We ran r2SCAN+rVV10 on tetragonal Sr5SbP2 in I4/mcm, #140 and found that its gap slope with pressure is 45.9 meV/GPa, its theoretical gap slope with log volume is -1.72 eV, its theoretical least direct gap slope with log volume is 0.41 eV, its log moment slope with log volume is 0.00 and its hydrostatic bulk modulus is 37.5 GPa.